{"formula": "K2MnO3", "sg": "Imma", "xc": "r²SCAN+U", "formation energy [eV/atom]": -1.77}
{"formula": "MnNiP₂O₇", "sg": "No. 5", "xc": "r²SCAN+U", "formation energy [eV/atom]": -2.28}
{"formula": "ordered Mg₀.₇₅Zn₀.₂₅Se", "sg": "No. 221", "xc": "HSEsol", "formation energy [eV/atom]": -1.21}
{"formula": "PaCsSe₃", "sg": "No. 194", "xc": "r²SCAN+rVV10", "formation energy [eV/atom]": -1.58}
{"formula": "YCuP2", "sg": "P4/nmm", "xc": "DFT (PBE)", "formation energy [eV/atom]": -0.90}
{"formula": "Nb₂SrBa₃O₉", "sg": "No. 176", "xc": "r2SCAN meta-GGA", "formation energy [eV/atom]": -3.19}
{"formula": "PdTeBr₆", "sg": "No. 15", "xc": "r²SCAN+rVV10", "formation energy [eV/atom]": -0.32}
{"formula": "Ba2ZnAs2", "sg": "Ibam", "xc": "r2SCAN meta-GGA", "formation energy [eV/atom]": -1.17}
{"formula": "BaYAgSe3", "sg": "Cmcm", "xc": "r²SCAN+rVV10", "formation energy [eV/atom]": -1.82}
{"formula": "Sr2CrRuO6", "sg": "R-3", "xc": "PBE+U", "formation energy [eV/atom]": -2.40}
{"formula": "NiCrO3", "sg": "R32", "xc": "r²SCAN+rVV10", "formation energy [eV/atom]": -1.81}
{"formula": "Gd₄N₃H₂F", "sg": "No. 160", "xc": "r2SCAN meta-GGA", "formation energy [eV/atom]": -1.78}